{"formula": "rhombohedral NaCa3RuO6", "sg": "R-3c, no. 167", "xc": "DFT-r2SCAN", "hole effective mass in the ab plane [m0]": 3.5, "hole effective mass along [001] [m0]": 9.4}
{"formula": "CaEu2AsCl3", "sg": "P4/mmm", "xc": "r²SCAN+rVV10", "ε_2 at 3 eV excluding the intraband (Drude) term": 2.7, "ε_2 at 5 eV excluding the intraband (Drude) term": 2.8}
{"formula": "tetragonal Ca2Rh4GaSn3", "sg": "P-4m2, no. 115", "xc": "DFT-r2SCAN", "theoretical band gap including spin-orbit coupling [eV]": 0.00}
{"formula": "tetragonal La2IrPt3Sb4", "sg": "P-4m2, no. 115", "xc": "DFT-r2SCAN", "absorption cross section per particle volume (C_abs/V) for a small sphere immersed in water, 400 to 700 nm [μm²/μm³]": 17, "absorption cross section per particle volume (C_abs/V) for a small sphere immersed in water, 700 to 1350 nm [μm²/μm³]": 6.7}
{"formula": "Sc3TiRu4", "sg": "P4/mmm", "xc": "DFT-r2SCAN", "ε_2 at 0.5 eV excluding the intraband (Drude) term": 39, "ε_2 at 0.75 eV excluding the intraband (Drude) term": 17, "ε_2 at 1 eV excluding the intraband (Drude) term": 5.5, "ε_2 at 1.25 eV excluding the intraband (Drude) term": 3.5, "ε_2 at 1.5 eV excluding the intraband (Drude) term": 6.9, "ε_2 at 2 eV excluding the intraband (Drude) term": 17}
{"formula": "CaPd2Au5", "sg": "Pbam", "xc": "DFT-r2SCAN", "ρλ figure of merit along the worst transport axis [×10⁻¹⁶ Ω m²]": 22.9}
{"formula": "rhombohedral As2Se2S", "sg": "R3m, no. 160", "xc": "r²SCAN+rVV10", "mean Bader atomic volume of arsenic [Å^3]": 16.8, "mean Bader atomic volume of selenium [Å^3]": 25.6, "mean Bader atomic volume of sulfur [Å^3]": 25.9}
{"formula": "monoclinic Rb2NaVI6", "sg": "C2/m, no. 12", "xc": "r²SCAN+U+rVV10", "V spin moment magnitude (with SOC) [μB]": 2.03, "net spin moment with SOC [μB per formula unit]": 2.01}